rev-vdW-DF2 run on dissociation step H2(a) → 2 H(a) on Ru(10-15) bearing an adlayer of 2.4 EtCp per square nanometre, 1.69 nm² cell (remark: this method missed its lab check on clean surfaces' barriers; the clean surface's cell may differ in width) finished: energy of the transition state less that on the clean surface, both relative to the gas = 0.27 eV